1. gas-phase dissociative electron attachment e⁻ + NMe2Pr → (CH3)2NCHCH2CH3 + H⁻, parent molecule: N,N-dimethylpropylamine: ωB97M-V//ωB97X-D3(BJ) (remark: not checked against measurements) reaction threshold energy from thermochemistry at 0 K 3.11 eV
2. interstitial H in amorphous InGaZnO4 of low density (5.53 g/cm³), charge -1, as a hydroxyl whose O is bonded to Zn at 1.99 Å, Zn at 2.05 Å, In at 2.50 Å, with the next O 1.8 Å from H: r2SCAN (remark: a learned potential made the glass; this method's wavenumbers just missed their lab check) ω(O-H), harmonic stretch 3530 cm-1, O–H bond distance 0.974 Å, net charge on H by Bader partitioning 0.59 e
3. polar o-phase (Pca21) ZrO2 (001) film with 6 layers of metal ions and vacuum on both sides, polarization along c, 1 Cl⁻ adsorbed on the positive surface and 1 H⁺ on the negative surface per 27 Å² cell: r2SCAN+rVV10 (remark: not checked against measurements) relaxation of the metal-layer spacing d_1,2 compared with the bulk crystal (first layer on the positive side of the polarization) -6.6 %, relaxation of the metal-layer spacing d_2,3 compared with the bulk crystal (first layer on the positive side of the polarization) -1.3 %, relaxation of the metal-layer spacing d_3,4 compared with the bulk crystal (first layer on the positive side of the polarization) -0.8 %, relaxation of the metal-layer spacing d_4,5 compared with the bulk crystal (first layer on the positive side of the polarization) 0.3 %, relaxation of the metal-layer spacing d_5,6 compared with the bulk crystal (first layer on the positive side of the polarization) -1.3 %
4. amorphous In-Zn oxide (In:Zn = 1:3), 14 O atoms (those within 4 Å of the defect) at an O vacancy (charge 0; the missing O was bonded to 1 In and 3 Zn; nearest metals Zn at 1.8 Å, Zn at 1.8 Å, Zn at 1.8 Å, In at 2.2 Å and Zn at 3.1 Å): r2SCAN (remark: not checked against measurements; a learned potential made the glass; includes a lasting rearrangement of the glass) mean initial-state chemical shift in O 1s binding energy with respect to the same sites in the defect-free host 0.00 eV
5. CH2CHCH2* → CH2CHCH* + H* on Al/Rh-terminated RhAl(110): r2SCAN+rVV10//rev-vdW-DF2 (remark: not checked against measurements) reaction energy for separately adsorbed reactants and products 0.45 eV
6. OH-terminated α-cristobalite SiO2(101) bearing 4.9 single Si–OH groups per square nanometer, adsorbed atomic O, adsorbed at an areal density of 0.61/nm²: r2SCAN on r2SCAN+rVV10 geometries (remark: at best metastable, as a reacted form is lower; a bond of the surface opens) change in vacuum level on adsorption (after minus before) -0.06 eV
7. gaseous W(O)H2, name: dihydridooxotungsten: r2SCAN-D4//ωB97X-D3(BJ) (remark: the singlet is spin-contaminated, so the true gap is probably about twice this) S–T gap E_singlet − E_triplet (without ZPVE) 0.19 eV
8. gaseous Co(MeCp)H⁺, triplet, rearranged, cation of: hydrido(methylcyclopentadienyl)cobalt: ωB97X-D3(BJ) zero-point energy 3.361 eV
9. free-standing InSe monolayer with an Ni adatom: r2SCAN+rVV10 (remark: the carrier is lower when delocalised; such values missed their lab check) (+1/+2) thermodynamic transition level above the valence band edge -0.85 eV, (+1/+2) thermodynamic transition level below the conduction band edge 2.92 eV, absolute (+2/+1) transition level (vacuum level = 0) -7.12 eV
10. Li interstitial in a-La2O3, net charge +1, mean of the cells: PBEsol on r2SCAN geometries (remark: not checked against measurements; a learned potential made the glass) E_m for migration 10 Å away from the lowest-energy site 1.68 eV
11. OH/NH-covered β-Si3N4(0001), with 6.0 OH nm⁻² and 6.0 NH nm⁻², Hf(NO3)4 adsorbed, surface cell area 1.50 nm²: r2SCAN+rVV10 (remark: includes a surface proton's move; the slab has a lower form) shortest hafnium–oxygen distance, from the molecule to the surface 2.00 Å, shortest oxygen–hydrogen distance, from the molecule to the surface 2.01 Å, maximum relative elongation of the molecule's Hf–O bonds on adsorption 6 %, Bader net charge of the adsorbate -0.21 e
12. Co(0001) with 1.2 Br per nm² on its terrace, etch step *Co + *Br → CoBr(g) (the Co is an adatom, and takes Br from the terrace), 0.84 nm² cell: transition-state theory on RPBE//r2SCAN+rVV10 (remark: not checked against measurements; the products lie above the transition state) log10 of the rate coefficient for barrier crossing in s⁻¹ at 25 °C 8.3, log10 of the rate coefficient for barrier crossing in s⁻¹ at 250 °C 10.1, log10 of the rate coefficient for barrier crossing in s⁻¹ at 600 °C 11.1